Calculated properties

SCAN+rVV10 gives TaNb2S6H3 (Cm, #8) (remark: doubtful) an electron band mass of 0.95 m_0.